DFT results

amorphous SiO2 with 4.1 OH per nm², reaction O-H* + Ru(tmm)(CO)3 → O-Ru(CO)3(tmm·H)* (Ru(tmm)(CO)3 = tricarbonyl(trimethylenemethane)ruthenium) at a full inhibitor layer of butylphosphonic acid (bound by BuPO3H2 + OH* → PC4H10O3* + H2O; 3.4 per nm²), less one molecule per cell,, 1.45 nm² cell, gas at 10 Pa | transition-state theory on r2SCAN+rVV10 (remark: not checked against measurements; one patch of a glass that a learned potential made; the slab has a lower form; with estimated vibrations) | log10 of the frequency factor for reaction of the adsorbed molecule in s⁻¹ at 250 °C: 11.9 | log10 k_fwd (k_fwd in s⁻¹, adsorbed reactant) at 250 °C: -4.0